We ran PBEsol at r²SCAN's lattice on substitutional B on the Mg site neighboring substitutional B on the Mg site in MgO (magnesia) (space group Fm-3m) (charge state -1, C_2v symmetry) and found that its 2nd shortest B–O bond length at the defect is 1.449 Å and its length of the shortest B–O bond at the defect center is 1.448 Å.